According to r2SCAN molecular dynamics, one impact of a neutral 25 eV O atom on rearranged form of bare β-Si3N4(0001) (incident along the normal, on a line that passes 1.78 Å from N 0.8 Å below the top and 0.46 Å from Si 1.9 Å below the top, slab at 0 K, depths below the host's highest atom, negative above it) (remark: one trajectory, not a mean) has a projectile KE after 0.5 fs of 25.18 eV, a projectile KE after 4.1 fs of 25.37 eV, a projectile KE after 7.7 fs of 25.35 eV, a projectile KE after 11.3 fs of 25.01 eV, a projectile KE after 15.6 fs of 7.39 eV and a projectile KE after 16.2 fs of 4.09 eV.
According to r2SCAN molecular dynamics, one impact of a neutral 50 eV Ar atom on monolayer hexagonal BN (h-BN), freestanding (incident at 75° from the normal, on a line that passes 1.75 Å from N at the top and 1.78 Å from B at the top, slab at 0 K, depths below the host's highest atom, negative above it) (remark: one trajectory, not a mean) has a projectile KE after 26 fs of 49.29 eV, a projectile KE after 30.2 fs of 48.88 eV, a projectile KE after 40.4 fs of 46.38 eV, a projectile KE after 47.3 fs of 45.93 eV, a projectile KE after 69.3 fs of 44.70 eV and a projectile KE after 87 fs of 45.37 eV.